First-principles data

formula & space group & method & shear modulus of elasticity [GPa] & Young's modulus E [GPa] \\
\hline
titanium tantalum gold carbide (Ti6Ta3Au4C6) & R-3m & r2SCAN & 95 & 245 \\